First-principles data

Q: What does r2SCAN give for an O atom (bonded to 1 In, 1 Ga and 1 Zn; 3.19 Å from the defect) at an O vacancy holding one H (charge +1; as H on metal; the missing O was bonded to 1 Ga and 3 Zn; nearest metals Ga at 1.9 Å, Zn at 2.1 Å, Zn at 2.7 Å, Zn at 3.3 Å and Zn at 3.4 Å) in amorphous InGaZnO4 of low density (5.53 g/cm³) (remark: not checked against measurements; a learned potential made the glass; without the cell's charged background, about 0.2 eV higher per unit of positive charge; with the core hole its sign may differ)?
A: The O 1s binding energy shift without final-state effects, relative to the O average in the defect-free film is 0.26 eV and the initial-state chemical shift of the O 1s XPS binding energy from the same atom's defect-free value is 0.10 eV.

Task: estimate the PBE0-D3(BJ) result for the gas-phase reaction SiF3(NEt2) → SiF3 + NEt2 (remark: not checked against measurements).
Answer: DH_298 (bond dissociation enthalpy) 416.5 kJ/mol and ΔS_rxn at 298 K and 1 bar 180 J/(mol K)

Q: What does PBEsol give for layered hexagonal (held flat) AlN with B on 4.17% of the cation sites (clamped to the wurtzite phase's (0001) plane at +1% biaxial strain, one quasi-random Al46B2N48 cell) (remark: not checked against measurements)?
A: The film energy relative to the wurtzite-type film is 327.2 meV per formula unit.

Q: What does rev-vdW-DF2 on r2SCAN+rVV10 geometries give for one N2 molecule in organosilicate glass (SiCOH) with two methyl groups to three Si (modelled as Si27C18O45H54) (remark: not checked against measurements; the glass is a bond-switching model)?
A: The binding energy at the deepest site in the host (free gas as zero, negative if bound, median across 5 cells) is -0.21 eV.

Task: estimate the transition-state theory on HSE06-D3(BJ)//r2SCAN+rVV10 result for bis(ethylcyclopentadienyl)ruthenium adsorbed on a full inhibitor layer of aniline (bound by aniline + OH* → C6H6N* + H2O; 4.2 per nm²) on amorphous HfO2 with 6.7 OH per nm² (1.19 nm² cell, gas at 10 Pa) (remark: not checked against measurements; one patch of a glass that a learned potential made; with estimated vibrations).
Answer: log10 θ_mol,eq (fractional, non-reactive) at 250 °C -7.1

Task: estimate the rev-vdW-DF2 result for an adlayer of CN on the Si-terminated (10-12) surface of TaSi2 (1.53 nm² of surface per periodic cell).
Answer: work function of the adsorbate-covered surface at 0.7 per nm² 4.93 eV, average Bader charge per adsorbate at a coverage of 0.7 nm⁻² -1.49 e, work function of the adsorbate-covered surface at 2.6 per nm² 4.98 eV, average Bader charge per adsorbate at a coverage of 2.6 nm⁻² -2.02 e, work function of the adsorbate-covered surface at 3.9 per nm² 5.05 eV and average Bader charge per adsorbate at a coverage of 3.9 nm⁻² -2.10 e

Q: What does r2SCAN+rVV10 on rescaled r2SCAN geometries give for the V_N–H complex in Ti2CN (I41/amd) (hydrogen absorbed from gaseous H2 at a site bordered by 6 Ti, counting the cost of creating the vacancy by moving one N to its elemental phase) (remark: not checked against measurements)?
A: The dissolution energy neglecting zero-point vibrations is 2.59 eV and the energy of dissolution (r2SCAN ZPVE included) is 2.61 eV.

Q: What does scalar-relativistic r2SCAN give for a free pair of neutral carbon and argon atoms (screened-to-unscreened ratio of the internuclear potential, for the lowest state found) (remark: not checked against measurements)?
A: The Coulomb screening function at an internuclear distance of 0.35 Å is 0.172, the Coulomb screening function at an internuclear distance of 0.4 Å is 0.142, the Coulomb screening function at an internuclear distance of 0.45 Å is 0.118, the Coulomb screening function at an internuclear distance of 0.5 Å is 0.101, the Coulomb screening function at an internuclear distance of 0.6 Å is 0.0765 and the Coulomb screening function at an internuclear distance of 0.7 Å is 0.0555.

Q: What does RPBE//rev-vdW-DF2 give for Zr7P4 (C2/m) (remark: not checked against measurements)?
A: The formation energy per atom (from solid Zr and black phosphorus) is -1.18 eV per atom.

Task: estimate the PBEsol result for platinum incorporated on the silicon sublattice in TiSi2 (Cmcm) (4c silicon site, first neighbor another silicon atom 2.38 Å away) (remark: not checked against measurements).
Answer: relative formation energy of Pt (most stable site = 0) under extreme Ti-rich conditions, at which a native defect forms at no energy cost 0.80 eV, relative formation energy of Pt (most stable site = 0) under extreme Si-rich conditions, at which a native defect forms at no energy cost 0.80 eV and formation energy above that of the most favorable Pt site, for chemical potentials at the middle of their allowed range 0.80 eV

Q: What does ωB97M-V//r2SCAN+rVV10 give for EtOH adsorbed on Si(100)-(2×1), with one NH2 and one H on each dimer, and every NH2 on the same side of the row (intact molecule, surface coverage 0.85 nm^-2) (remark: not checked against measurements)?
A: The adsorption energy (negative if bound) is -0.63 eV.

Task: estimate the transition-state theory on HSE06-D3(BJ)//r2SCAN+rVV10 result for HfCl4 adsorbed on a full inhibitor layer of CF3COOH (bound by CF3COOH + NH2* → C2O2F3* + NH3; 3.4 per nm²) on amorphous Si3N4 with 4.3 NH2 and 4.3 NH per nm² (1.16 nm² cell) (remark: not checked against measurements; one patch of a glass that a learned potential made; the slab has a lower form; with estimated vibrations).
Answer: Arrhenius activation energy for molecular desorption (250 °C) 1.03 eV, common logarithm of k_des in s⁻¹ for the molecularly adsorbed species leaving intact at 150 °C 6.5, common logarithm of k_des in s⁻¹ for the molecularly adsorbed species leaving intact at 250 °C 8.9 and common logarithm of k_des in s⁻¹ for the molecularly adsorbed species leaving intact at 350 °C 10.5

Q: What does LAK on r2SCAN geometries give for an O atom (bonded to 1 In and 2 Ga at 1.86 to 2.11 Å) (the lower in coupling of 2 such) in amorphous 1:4:1 indium-gallium-zinc oxide (quenched sample no. 1, free of defects) (remark: such values missed their lab check; a learned potential made the glass)?
A: The ¹⁷O quadrupolar coupling constant C_Q is 3.57 MHz.

Q: What does HSE06 + one-dimensional multiphonon theory give for germanium incorporated on the nitrogen sublattice in AlN (total magnetic moment 2 μB for q = +1 and 1 μB for q = 0) (remark: the carrier changes its orbital on the way; from an extrapolated curve; other routes probably dominate; depends on where the coupling is taken; such values missed their lab check badly, and real capture can be far faster)?
A: The hole-capture cross section of the 0 charge state at 300 K, direct multiphonon process is 8.7e-23 cm², the hole-capture cross section of the 0 charge state at 150 K, direct multiphonon process is 3.8e-23 cm², the hole-capture cross section of the 0 charge state at 450 K, direct multiphonon process is 3.3e-22 cm², the hole trapping coefficient at 300 K via direct multiphonon emission, trap charge state 0 prior to capture is 8.1e-16 cm³/s and the apparent activation energy Eσ for hole capture at charge 0, from the cross-section near 300 K is 0.06 eV.

Q: What does HSE06 give for V_O near the m-HfO2(001)/a-SiO2 interface (2.6 Å from interface 2 on the m-HfO2 side, 4-fold Hf-coordinated site) (remark: one site in one model)?
A: The net spin polarization N↑ − N↓ in charge state +2 is 0.00 μB and the smallest Hf-Hf interatomic distance across the vacant site (charge state +2) is 3.62 Å.

Q: What does B3LYP-D4/C-PCM give for the aqueous cleavage of the Si-N bond of Si(NHSiH3)2F-NHSiH3 (a cluster model of silicon nitride) by NH2O⁻ (3 further explicit waters, etchant at 1 mol/L, associative path) (remark: this method missed its lab check; ωB97M-V's Si-N barriers are far below those from measured etch rates)?
A: The ΔG(lower → upper point) at T = 25 °C using the barrier-determining pair from ωB97M-V is 54.3 kJ/mol.

Q: What does r2SCAN on r2SCAN+rVV10 geometries give for a C atom (in C2H5; bonded to 2 H and C, and to O of the surface) of reacted AlEt3 (split into C4H10Al (on Ir and O) and C2H5 (on O)) on Ir(111), with a quarter layer of O in fcc hollows (2×2) (coverage 0.98 per nm²) (remark: other products may be lower)?
A: The Bader effective charge of carbon in the ground state is 0.53 e, the final-state partial charge on C from Bader analysis, including the charge of the core hole is -0.58 e and the Bader electrons gained by the adsorbate upon core-hole creation (overestimates the charge transfer) is 0.87.

Task: estimate the PBEsol result for adsorbed Cl* on the (111) facet of Ag (Fm-3m) (stepped (332) slab, no reconstruction, step type: B (close-packed, triangular microfacet), terrace width: 13.2 Å, coverage: 1 Cl per 8.6 Å of step, site: fcc hollow at step, Ag coordination: 2 edge + 1 terrace) (remark: converged only to about 0.04 eV).
Answer: ΔΦ relative to the clean surface 0.34 eV

Q: What does transition-state theory on r2SCAN+rVV10 give for TaCl5 adsorbed on a full inhibitor layer of butanethiol (bound by BuSH → C4H9S* + ½ H2; 5.9 per nm²) on bare Mo(110) (1.54 nm² cell, gas at 10 Pa) (remark: not checked against measurements; with estimated vibrations)?
A: The log10 θ_mol,eq (fractional, non-reactive) at 400 °C is -7.8.

Task: estimate the transition-state theory on ωB97M-V//r2SCAN+rVV10 result for the reaction O-H* + GaEt3 → O-GaEt2* + C2H6 (first ligand exchange) on SiO2(101) surface (α-cristobalite) bearing 4.9 OH/nm² as single silanols (cell cross-section 1.63 nm² parallel to the surface) (remark: r2SCAN+rVV10 missed its lab check on barriers).
Answer: lg(k/s⁻¹), adsorbed state → TS, at 100 °C 2.2, lg(k/s⁻¹), adsorbed state → TS, at 200 °C 4.5, lg(k/s⁻¹), adsorbed state → TS, at 300 °C 5.9 and lg(k/s⁻¹), adsorbed state → TS, at 400 °C 7.0

Q: What does HSE06 on r2SCAN geometries give for a Ga atom (bonded to 4 O; 3.53 Å from the defect) at interstitial H (charge -1; as H on metal; nearest metals Zn at 1.7 Å, Zn at 1.8 Å, Ga at 2.2 Å, Zn at 2.9 Å and Zn at 3.1 Å) in amorphous 1:1:2 indium-gallium-zinc oxide (remark: such values missed their lab check; a learned potential made the glass; usually not the lowest form at this charge; includes a lasting rearrangement of the glass)?
A: The ⁷¹Ga C_Q is 24.0 MHz.

Task: estimate the r2SCAN+rVV10 result for the reaction MoF6 → MoF6* (between the inhibitors) at a full inhibitor layer of aniline (bound by aniline → C6H6N* + ½ H2; 4.5 per nm²) on bare TiN(100) surface (cell footprint 1.78 nm²) (remark: not checked against measurements; the adsorbed precursor is ionized, so this holds only at about one per cell; the top may be a constrained point on the way into the layer).
Answer: barrier height measured from the adsorbed state 1.43 eV

Task: estimate the PBEsol result for anatase TiO2 with 5 Zr for Ti in 8 formula units (one quasi-random cell, stress-free, space group P2) (remark: not checked against measurements).
Answer: softest optical mode frequency at Γ (24 atoms per cell, LO-TO splitting not included) 45 cm-1 and frequency of the hardest optical Γ mode in the 24-atom cell with no LO-TO correction 818 cm-1

Q: What does PBEsol + a Boltzmann size-effect model give for Au (Fm-3m) (averaged over orientations, single crystal with fully diffuse surfaces) (remark: not checked against measurements)?
A: The 295 K resistivity of a square nanowire, 5 nm × 5 nm cross-section is 18.6 μΩ-cm, the 295 K resistivity of a square nanowire, 10 nm × 10 nm cross-section is 10.5 μΩ-cm, the 295 K resistivity of a square nanowire, 20 nm × 20 nm cross-section is 6.41 μΩ-cm and the 295 K resistivity of a square nanowire, 50 nm × 50 nm cross-section is 3.91 μΩ-cm.